a-In–Ga–Zn–O with cation ratio In:Ga:Zn = 2:1:3, Zn atom (bonded to 5 O; 2.49 Å from the defect) at interstitial H (charge +1; as a hydroxyl; nearest metals In at 2.3 Å, Zn at 2.5 Å, In at 2.6 Å, Zn at 3.0 Å and In at 3.1 Å) by HSE06 on r²SCAN geometries (remark: such values missed their lab check; a learned potential made the glass) → ⁶⁷Zn quadrupole coupling C_Q (eQV_zz/h) -17.7 MHz
the reaction Rh(cod)(Cp)* → Rh(cyclo[CH2CH2CHCHCH2CHCHCH])(Cp)* + H* on Rh(111) precovered with 5.7 NH per nm², 1.57 nm² cell, cod: 1,5-cyclooctadiene by harmonic transition-state theory on rev-vdW-DF2 (remark: this method missed its lab check on clean surfaces' barriers; may be too fast, as any rise to the separated fragments isn't counted) → lg(k_fwd/s⁻¹) at 200 °C 0.5, lg(k_fwd/s⁻¹) at 300 °C 2.7, lg(k_fwd/s⁻¹) at 400 °C 4.3, log10(reaction probability per collision from the gas) at 300 °C, site blocking by the layer ignored -6.5
La/Al co-doped SrTiO3 perovskite (1 La replacing Sr and 1 Al replacing Ti per 4 f.u.), (110) film, biaxial strain ε = 0%, minimum-energy configuration among those sampled, P1 by r²SCAN+rVV10 (remark: not checked against measurements; for one orientation of the dopants; its symmetry isn't settled) → effective CN of La atoms 11.1, maximum La displacement from the ideal position 0.09 Å, average Ti bond length 1.946 Å, shortest bond distance involving titanium 1.917 Å, effective CN of Ti atoms 6, maximum Ti displacement from the ideal position 0.03 Å
amorphous InGaZnO4 cooled from the melt at 270 K/ps, hydroxyl's O at interstitial H (charge +1) by HSE06 ΔSCF on r²SCAN geometries (remark: a learned potential made the glass; without the cell's charged background, about 0.2 eV higher per unit of positive charge; some sites include a lasting rearrangement of the glass) → ΔEB(O 1s) relative to the O average in the defect-free film (mean of 32 sites) 1.60 eV, minimum ΔEB(O 1s) over 32 sites, referenced to the mean for O in the defect-free film 0.33 eV, O 1s core-level binding energy shift relative to the O average in the defect-free film (maximum over 32 sites) 2.53 eV, O 1s core-level binding energy shift relative to the O average in the defect-free film, averaged over the 6 sites bonded to 2 In and 1 Zn 1.46 eV, O 1s core-level binding energy shift relative to the O average in the defect-free film, averaged over the 4 sites bonded to 1 In and 1 Ga 1.77 eV, O 1s XPS binding-energy shift from the element's average in the defect-free film (mean over the 6 sites with a bonding environment of 1 In, 1 Ga and 1 Zn) 1.79 eV
4H-silicon carbide, O atom occupying a C lattice site, 4H host, defect of charge 0 at the C site having 4 Si atoms 1.89 Å away by r²SCAN → Si Bader charge averaged over 2 atoms located 1.7 Å from the center of the defect 2.84 e, Si Bader charge averaged over 2 atoms located 2.4 Å from the center of the defect 2.07 e, C Bader charge averaged over 4 atoms located 2.7 Å from the center of the defect -2.75 e, Bader atomic charge at a single C site (distance to defect centre: 3.0 Å) -2.66 e, Si Bader charge averaged over 2 atoms located 3.0 Å from the center of the defect 2.74 e, C Bader charge averaged over 3 atoms located 3.1 Å from the center of the defect -2.69 e
bare C54-TiSi2(001), reaction [C5H7O2]* + Ru(tmm)(CO)3 → [C5H7O2]Ru(tmm)(CO)2* + CO (Ru(tmm)(CO)3 = tricarbonyl(trimethylenemethane)ruthenium) at a full inhibitor layer of acetylacetone (enol) (bound by Hacac → C5H7O2* + H*; 2.6 per nm²), 1.57 nm² cell, gas at 10 Pa by transition-state theory on optB88-vdW//r²SCAN+rVV10 (remark: not checked against measurements; a higher saddle may lie on the way; from a constrained structure, not a true saddle; the slab has a lower form; with estimated vibrations) → log10 of the site-normalised net rate (s⁻¹) at 150 °C, parallel reactions not considered -26.3, log10 of the site-normalised net rate (s⁻¹) at 250 °C, parallel reactions not considered -21.7, log10 of the site-normalised net rate (s⁻¹) at 350 °C, parallel reactions not considered -18.6
amorphous Zr2Al2O7, reaction Zr-O + HF → Zr-F + H-O of one molecule with one Zr-O bond, at one 2.22 Å bond picked for a low product, with the attacked Zr bonded to 7 O, and the leaving O to 3 Zr at angles of 87° and 104° to the bond by r²SCAN+rVV10 (remark: a learned potential made the glass; other bonds change too; the molecule splits at another bond first) → ZPE correction to ΔE_rxn (relative to the separated gas molecule and glass) 0.14 eV
reaction 7 AlH3(N(CH3)3)(g) + Ti(CH3)Cl3(g) → Al3Ti(s) + AlH2(CH3)(g) + 3 AlH2Cl(g) + 7 N(CH3)3(g) + 13/2 H2(g) by optB88-vdW//rev-vdW-DF2 (remark: this method missed its lab check, putting depositions too far uphill) → ΔE_elec of reaction 3.38 eV, ΔrG at 200 °C, pi = 1 bar for every gas -3.10 eV, ΔrG at 300 °C, pi = 1 bar for every gas -4.33 eV, ΔrG at 400 °C, pi = 1 bar for every gas -5.56 eV
a-SiCN:H (39 at.% H, Si36N22C28H54), reaction Si-N + H2S → Si-SH + H-N of one molecule with one Si-N bond, at one 1.79 Å bond picked for a low product, with the attacked Si bonded to 4 N, and the leaving N to 3 Si at angles of 112° and 127° to the bond, in the product by r²SCAN+rVV10 (remark: the glass is a bond-switching model) → r(Si_attacked–N_leaving) 3.22 Å, separation between the Si under attack and the incoming molecule's S 2.19 Å, S(molecule)–H(transferred) distance 5.02 Å, N(leaving)–H(transferred) distance 1.01 Å
Si substituting for Al at the coincidence interface of Al3Sc(111) with Ta-terminated WC-type TaN(0001), one solute atom per 0.87 nm², matched at 1:4 surface cells, rotated by 0°, TaN strained by -1.6% and -1.6% by r²SCAN (remark: not checked against measurements; an idealized interface, with no sites tried inside the TaN; the host has moments that may be an artifact; the conductor would break within itself first) → surface segregation energy from a substitutional site in bulk Al3Sc to the TaN fracture surface (negative if favorable) 0.01 eV
BN (space group F-43m), interstitial B, charge 0, spin 1/2, about C2v symmetry by PBEsol on HSE06 geometries → spin population summed over all B atoms 0.44 electrons, spin population summed over all N atoms 0.56 electrons
uncovered (110) face of molybdenum, C atom (bonded to H and 2 C, and to Mo of the surface; one of 2 alike) of intact adsorbed Pt(MeCp)Me3, areal coverage of 0.89 per square nanometer by PBEsol ΔSCF on r²SCAN+rVV10 geometries (remark: not checked against measurements; partly dissociated, with a bond stretched by over 18%) → core-level C 1s binding-energy shift (relative to C bonded to H, 2 C and Pt in gaseous Pt(MeCp)Me3, 1.42, 1.43 and 2.33 Å from its heavy neighbours, after adding the adsorbate-free surface's work function) -1.70 eV
clean NiSi(010) (Pnma setting, b the shortest axis), O atom (bonded to C, and to Si of the surface) of intact adsorbed acetic acid, areal coverage of 0.89 per square nanometer by RPBE ΔSCF on r²SCAN+rVV10 geometries (remark: its lab check passed, but had no case like this; the thin slab distorts; the surface is metastable, as it has a lower form; at best metastable, as a reacted form is lower) → binding energy Eb of the oxygen 1s level with respect to the Fermi energy after calibration to one experimental line 531.59 eV
Mn-doped W(110) with 0.25 ML Mn substituted in the surface layer by RPBE (remark: the added element's arrangement is assumed) → vacuum work function 4.6 eV
aqueous conversion of [In(C2H3O3)(H2O)4]²⁺ (octahedral, singlet, ligand bound by 1 alcohol OH and 1 carboxyl O, protonated at coordinated alcohol O) to [In(C2H3O3)(H2O)6]²⁺ (capped trigonal prismatic, singlet, ligand bound by 1 carboxyl O, protonated at alcohol O), balanced by liquid water; ligand, in any protonation state: glycolate by ωB97M-V/SMD//B3LYP-D4 with 12 explicit outer waters and a learned potential's vibrations (remark: not checked against measurements; unsure by about 10 kJ/mol) → standard Gibbs energy difference (products − reactants) at 25 °C 24.0 kJ/mol
the reaction CH3NC(CH3)NCHO* → CH3NC(CH3)NCO* + H* on Cu(111) by harmonic transition-state theory on rev-vdW-DF2 (remark: this method missed its lab check on barriers) → lg(k_fwd/s⁻¹) at 200 °C 2.1, lg(k_fwd/s⁻¹) at 300 °C 4.2, lg(k_fwd/s⁻¹) at 400 °C 5.6, log10 of the reverse reaction rate per site in s⁻¹ at unit coverages and 300 °C 8.8
single germanium vacancy near the boundary between SiO2 and (001) Si0.75Ge0.25 pseudomorphically strained to silicon, 2.1 Å into the Si0.75Ge0.25 from interface 1, at a site bonded to 1 Ge + 3 Si, Fermi level at the VBM of Si0.75Ge0.25, against Ge by HISS (remark: one site in one model; not converged with the cell's size; not checked against measurements) → formation energy (q = +2) 2.58 eV
α-quartz SiO2(0001) with 9.7 geminal silanols per nm², recoil ejection of O from the surface, kick along the outward normal to the O atom, which has 2 O-Si bonds to the surface and lies 1.51 Å below the highest atom, 1.44 nm² cell at 0 K, one trajectory after a recoil of 12.93 eV by r²SCAN molecular dynamics → net upward shift of the oxygen atom 58.15 fs into the trajectory 3.53 Å, net upward shift of the oxygen atom 74.65 fs into the trajectory 4.00 Å, net upward shift of the oxygen atom 92.65 fs into the trajectory 4.51 Å
a bilayer of H-WSTe (Te-W-S from the bottom) on WSe2 sliding from AbA BcB to AbA CaC stacking, sites lettered from the bottom, anions in capitals, strained to a common lattice by DFT-LDA (remark: not checked against measurements; the LDA lacks long-range dispersion) → interlayer binding energy for AbA CaC stacking 13.16 meV/Å²
gaseous AlCl(OH), name: chloro(hydroxo)aluminium by PBE0-D3(BJ)//ωB97X-D3(BJ) (remark: not checked against measurements) → vertical ionization energy 8.62 eV, adiabatic ionization energy (AIE) 7.68 eV, electron affinity at the fixed neutral geometry 1.38 eV, adiabatic electron affinity 1.85 eV, vertical detachment energy (VDE) of the anion 2.41 eV
the reaction RuH2(PF3)4(g) + SiH3CH3(g) → RuSi(s) + 4 PF3(g) + 2 H2(g) + CH4(g) by CCSD(T) with measured sublimation enthalpies and rev-vdW-DF2's formation energy of the solid → heat of reaction at 298 K (ΔH) 0.63 eV
ruthenium metal (space group Fm-3m), germanium on a ruthenium site at a coherent twin boundary (CTB) on (111) by r²SCAN (remark: not checked against measurements; the reference site may not be converged) → E_seg at the site nearest the fault plane, negative for binding 0.160 eV, ΔE_seg (most favorable site near the fault, negative = segregation favored) -0.029 eV
an O vacancy holding one H in amorphous In-Zn oxide (In:Zn = 2:1), mean over sites by HISS + transition-state theory with r²SCAN prefactors (remark: a learned potential made the glass; not checked against measurements; in r2SCAN it would probably ionise first at some sites) → log10 of the hop rate (s⁻¹) for the lowest-barrier H jump between metal atoms, charge state +1, 100 °C -4.2, log10 of the hop rate (s⁻¹) for the lowest-barrier H jump between metal atoms, charge state +1, 250 °C 0.9, log10 of the hop rate (s⁻¹) for the lowest-barrier H jump between metal atoms, charge state +1, 400 °C 3.7
indium(III) arsenide, Ag atom occupying an In lattice site by r²SCAN+rVV10 → closest silver–arsenic distance, charge state -1 2.53 Å, Ag displacement from the ideal lattice site, charge state -1 0.04 Å
isolated system of one neutral chlorine atom and one neutral rhodium atom, lowest state found, a positive value means Rh is the positive end of the dipole by scalar-relativistic r²SCAN → dipole moment μ at an interatomic distance of 0.25 Å -0.64 D, dipole moment μ at an interatomic distance of 0.3 Å -0.19 D, dipole moment μ at an interatomic distance of 0.35 Å -1.68 D, dipole moment μ at an interatomic distance of 0.4 Å -0.40 D, dipole moment μ at an interatomic distance of 0.45 Å -0.36 D, dipole moment μ at an interatomic distance of 0.5 Å -0.36 D
polar o-ZrO2 co-doped on the cation sublattice with Ge (3.12%) and Ti (3.12%), fully relaxed Zr30GeTiO64 supercell, one special quasi-random structure by HSE (remark: not checked against measurements) → computed electronic band gap (counting any defect levels) 4.8 eV
gas-phase reaction Ti(OMe)4(NH3) → Ti(OMe)4 + NH3 by a collision-limit estimate on r²SCAN-D4//PBE0-D3(BJ) (remark: not checked against measurements) → maximum possible log10 k∞ at 200 °C, k∞ in s⁻¹ 12.3, maximum possible log10 k∞ at 300 °C, k∞ in s⁻¹ 13.1
N2_i molecule in a-In-Ga-Zn-O at an In:Ga:Zn atomic ratio of 1:1:4, Fermi energy at the conduction band edge, relative to gaseous N2 by r²SCAN (remark: a learned potential made the glass; not checked against measurements; without dispersion) → standard deviation of the formation energy across sites adjacent to voids in charge state 0 0.35 eV
dimerized Si(100) (2×1) with a single Br chemisorbed on every dimer atom, one impact of a neutral 15 eV Ar atom, incident along the normal, aimed at a point 0.1 Å from the highest atom, which is Br, on a line that passes 0.10 Å from Br 2.1 Å above the top and 0.70 Å from Si at the top, slab at 0 K by r²SCAN molecular dynamics (remark: not checked against measurements; one trajectory, not a mean) → number of substrate bonds left broken 0.00
layered hexagonal (held flat) Al0.67Sc0.33N with Y on 8.33% of the cation sites, clamped to the wurtzite phase's (0001) plane at +2% biaxial strain, one quasi-random Al28Sc16Y4N48 cell by r²SCAN (remark: not checked against measurements) → a lattice parameter 3.395 Å, c 4.497 Å
the gas-phase dissociative ionization e⁻ + norbornadiene → C7H7 (SMILES C1=CC2C=C[C]1C2) + H⁺ + 2 e⁻, parent molecule: bicyclo[2.2.1]hepta-2,5-diene by r²SCAN-D4//ωB97X-D3(BJ) → thermochemical threshold Eth(0 K) 18.01 eV
gaseous BF2(OH), name: difluoro(hydroxy)borane by binary-encounter-Bethe (BEB) theory on Hartree-Fock orbitals with an ωB97M-V threshold (remark: not checked against measurements) → σ_max (total electron-impact ionization) 4.86 Å², E(σ_max) for electron-impact ionization 116 eV